Cs$_4$NaSnWO$_3$F$_9$(011) slab (Pm); r²SCAN; surface energy per unit area 0.22 J m⁻²
In14CrGe6S28 (P-1), (010) surface; r²SCAN; surface energy per unit area 0.30 J m⁻²
tungsten triboride(11$\bar{2}$0) slab (P$\bar{3}$m1); r²SCAN; surface energy per unit area 3.51 J m⁻²
Zn(SH)$_2$(110) slab (Fdd2); r²SCAN; surface energy per unit area 0.32 J m⁻²